[r2SCAN+D3(BJ)-ATM] ScY2MgN [P4/mmm, tetragonal]: density of states within about 0.2 eV of the Fermi level = 0.571 states/eV per atom
[DFT-PBEsol] Au2Ni4In2BC [I4/mmm]: density of states within about 0.2 eV of the Fermi level = 0.402 states/eV per atom
[DFT-r2SCAN] NiPtIrSi3 [R3m, rhombohedral]: density of states within about 0.2 eV of the Fermi level = 0.465 states/eV per atom
[DFT-PBEsol] PtB [P6_3/mmc, hexagonal]: density of states within about 0.2 eV of the Fermi level = 0.532 states/eV per atom, mean Fermi velocity = 5.211 10⁵ m/s
[HISS+SOC] Ag3Sb [Pmmn, orthorhombic], (010)-plane biaxial strain: +1.5%: density of states within about 0.2 eV of the Fermi level = 0.111 states/eV per atom, energy relative to the unstrained cell = 2.724 meV/atom, mean in-plane stress, positive in tension = 1.479 GPa
[DFT-r2SCAN] InCu3Mg2 [Cmmm, orthorhombic]: density of states within about 0.2 eV of the Fermi level = 0.202 states/eV per atom
[DFT-PBEsol] CsVAs2 [Fd-3m]: density of states within about 0.2 eV of the Fermi level = 0.566 states/eV per atom, shear modulus (Hill average) = 1.31 GPa, Young's modulus (Hill average) = 3.88 GPa, elastic constant C11 = 42.08 GPa, elastic constant C12 = 41.66 GPa, elastic constant C44 = 3.42 GPa
[DFT (LDA)] Ni4Fe [Immm, orthorhombic]: density of states within about 0.2 eV of the Fermi level = 1.266 states/eV per atom, spin polarisation near the Fermi level = -70.53 %, largest spin moment on one atom = 2.568 μB
[r2SCAN+D3(BJ)-ATM] CrB-type YSi, ε = +1.6% along [100], all other strain components zero: density of states within about 0.2 eV of the Fermi level = 0.475 states/eV per atom, mean Fermi velocity = 4.789 10⁵ m/s, energy relative to the unstrained cell = 2.971 meV/atom, uniaxial stress, positive in tension = 2.743 GPa
[rev-vdW-DF2] Zn6AgPd2 [P-62m, hexagonal]: density of states within about 0.2 eV of the Fermi level = 0.289 states/eV per atom
[PBEsol+SOC] MnRhCaSi2 [I-4m2, tetragonal]: density of states within about 0.2 eV of the Fermi level = 0.459 states/eV per atom, largest spin moment on one atom = 2.529 μB, largest orbital moment on one atom, in size = 0.028 μB
[r2SCAN+rVV10] RhIn2 [P4/mmm], on the lattice of CoIn2: density of states within about 0.2 eV of the Fermi level = 0.405 states/eV per atom, mean Fermi velocity = 8.560 10⁵ m/s
[DFT-HSE06] Sn3CoY2 [Cm, monoclinic]: density of states within about 0.2 eV of the Fermi level = 0.435 states/eV per atom
[DFT-r2SCAN] Pd5Sn [C2/m], -3% biaxial strain in the (010) plane: density of states within about 0.2 eV of the Fermi level = 0.528 states/eV per atom, energy relative to the unstrained cell = 17.24 meV/atom, mean in-plane stress, positive in tension = -6.576 GPa
[DFT-r2SCAN] Ir7Ta [Fm-3m, cubic]: density of states within about 0.2 eV of the Fermi level = 0.758 states/eV per atom
[r2SCAN+SOC] AgLiZrHf [P4mm, tetragonal]: density of states within about 0.2 eV of the Fermi level = 0.405 states/eV per atom
[mBEEF] ordered Hf0.5Zr1.5Ni [P4mm, tetragonal]: density of states within about 0.2 eV of the Fermi level = 0.859 states/eV per atom
[vdW-DF3-opt2] TiTaW2 [F-43m]: density of states within about 0.2 eV of the Fermi level = 1.117 states/eV per atom, mean Fermi velocity = 5.276 10⁵ m/s
[r2SCAN+D3(BJ)+SOC] MoNbZr2C3 [R3m, rhombohedral]: density of states within about 0.2 eV of the Fermi level = 0.456 states/eV per atom
[DFT-PBEsol] Al3V2 [C2/m, monoclinic], uniaxial strain ∥ [001]: +2%: density of states within about 0.2 eV of the Fermi level = 0.428 states/eV per atom, energy relative to the unstrained cell = 2.974 meV/atom, uniaxial stress, positive in tension = 3.341 GPa
[DFT-HSE06] ordered Mn2FeGe0.5Si0.5 [P-4m2, tetragonal], at 8 gigapascals (remark: doubtful: the run may have ended in a false, metastable or unconverged electronic or spin state): density of states within about 0.2 eV of the Fermi level = 0.399 states/eV per atom, spin polarisation near the Fermi level = -40.76 %, largest spin moment on one atom = 4.029 μB
[HSEsol] Ge3Sn6C [R3m, rhombohedral], at 6 gigapascals: density of states within about 0.2 eV of the Fermi level = 0.110 states/eV per atom
[DFT-PBEsol] Al2TiMg5 [C222, orthorhombic]: density of states within about 0.2 eV of the Fermi level = 0.712 states/eV per atom, spin polarisation near the Fermi level = 14.32 %, largest spin moment on one atom = 0.719 μB
[r2SCAN+rVV10] ordered NbS1.5Se0.5 [Pm, monoclinic]: density of states within about 0.2 eV of the Fermi level = 0.763 states/eV per atom